First-principles data

When the reaction Ru(dmbd)(CO)3 → Ru(dmbd)(CO)2* + CO* (Ru(dmbd)(CO)3 = tricarbonyl(2,3-dimethylbutadiene)ruthenium) on bare (100) face of TiN (1.16 nm² periodic slab model) is calculated with RPBE//r²SCAN+rVV10 (remark: not checked against measurements), the reaction energy with the products still adsorbed and the surface annealed, referenced to the separated reactants is 0.99 eV.
We ran RPBE//r²SCAN+rVV10 on the reaction Si2Cl6 → Si(SiCl3)Cl2* + Cl* on clean Cu(111) (0.88 nm² periodic slab model) (remark: not checked against measurements) and found that its reaction energy with the products still adsorbed and the surface annealed, referenced to the separated reactants is 0.50 eV.
We ran r²SCAN+rVV10 on the reaction [C11H19O2]* + HfCl4 → Cl* + [C11H19O2]HfCl3 at a full inhibitor layer of 2,2,6,6-tetramethyl-3,5-heptanedione (enol) (bound by Hthd + OH* → C11H19O2* + H2O; 1.4 per nm²) on amorphous SiO2 with 4.1 OH/nm² (1.45 nm² periodic slab model) (remark: not checked against measurements; one patch of a glass that a learned potential made; the reference layer relaxed to a lower form; the slab has a lower form) and found that its reaction energy from the separated reactants to the adsorbed products is -0.22 eV and its ΔE_r for non-interacting reactants going to non-interacting products is -0.04 eV.
We ran r²SCAN+rVV10//rev-vdW-DF2 on the CH3CH2CHC* ⟶ CH3CHCHC* + H* dissociation on the mixed Ru/Si-terminated (110) facet of RuSi (CsCl type) (remark: not checked against measurements) and found that its reaction energy relative to isolated adsorbed species, without coadsorbate interactions is 0.26 eV.
When the etch step *AuF + *F → AuF2(g) (the Au is an adatom, and takes F from the terrace) on Au(111) bearing 7.7 terrace F per nm² (in-plane supercell area: 1.16 nm2) is calculated with RPBE//r²SCAN+rVV10 (remark: not checked against measurements; the initial surface has a lower form), the ΔE_rxn (to adsorbed products) is -1.03 eV and the reaction energy to the most stable adsorbed product state found is -1.12 eV.
We ran RPBE//rev-vdW-DF2 on CH3CHC(O)CHC(a) → CH2CHC(O)CHC(a) + H(a) on the Ru(0001) facet (remark: not checked against measurements) and found that its reaction energy relative to isolated adsorbed species, without coadsorbate interactions is -0.25 eV.
When the reaction Al(iPr-amd)I2* → AlI2* + iPr-amd* on Al-terminated θ-CuAl2(001) (iPr-amd: N,N'-diisopropylacetamidinate) is calculated with rev-vdW-DF2 (remark: this method puts whole depositions too far uphill), the reaction energy relative to isolated adsorbed species, without coadsorbate interactions is -0.38 eV.
When the reaction MoH2(Cp)* → MoH(Cp)* + H* on Mo(111) is calculated with RPBE//rev-vdW-DF2 (remark: this method puts whole depositions too far uphill), the reaction energy relative to isolated adsorbed species, without coadsorbate interactions is -0.15 eV.
When the reaction [C5HF6O2]* + HfCp(NMe2)3 → NMe2* + [C5HF6O2]Hf(C5H5)(NMe2)2 (HfCp(NMe2)3 = (cyclopentadienyl)tris(dimethylamido)hafnium) at a full inhibitor layer of hexafluoroacetylacetone (enol) (bound by Hhfac + NH2* → C5HO2F6* + NH3; 1.7 per nm²) on a-Si3N4 with 4.3 NH2/nm² and 4.3 NH/nm² (1.16 nm² periodic slab model) is calculated with HSE06-D3(BJ)//r²SCAN+rVV10 (remark: not checked against measurements; its edge-sharing tetrahedra may be unusually reactive; one patch of a glass that a learned potential made; the slab has a lower form), the reaction energy from the separated reactants to the adsorbed products is -0.73 eV and the ΔE_r for non-interacting reactants going to non-interacting products is -0.71 eV.
We ran r²SCAN+rVV10//rev-vdW-DF2 on splitting of chemisorbed WO2 into adsorbed WO and an oxygen adatom on Si-terminated WSi2(112) with the tetragonal structure (remark: this method puts whole depositions too far uphill; the surface itself rearranges) and found that its reaction energy relative to isolated adsorbed species, without coadsorbate interactions is 0.24 eV.
We ran rev-vdW-DF2 on Cl transfer to the surface (SiH3Cl* → SiH3* + Cl*) on the Si-terminated (112) slab of tetragonal MoSi2 with a preadsorbed O layer of 12.1 atoms nm⁻² (periodic surface cell of 1.24 square nanometres) (remark: not checked against measurements; the surface itself rearranges; the layer has a lower arrangement that the search missed; may include a further rebuilding of the surface) and found that its reaction energy relative to isolated adsorbed species, without coadsorbate interactions is -0.02 eV.
When the reaction Si-N + HBr → Si-Br + H-N of one molecule with one Si-N bond in amorphous hydrogenated silicon carbonitride (a-SiCN:H) containing 39 at.% hydrogen (Si36N22C28H54 model) (at one 1.77 Å bond picked for a low transition state, with the attacked Si bonded to 1 H, 1 N and 2 C, and the leaving N to 1 H and 2 Si at angles of 114° and 121° to the bond) is calculated with PBE0-D3(BJ) on r²SCAN+rVV10 geometries (remark: the same calculation in r2SCAN+rVV10 missed its lab check on reaction energies; the glass is a bond-switching model), the net reaction energy E_rxn (reference: molecule in vacuum and empty glass matrix, negative values favorable) is -1.73 eV.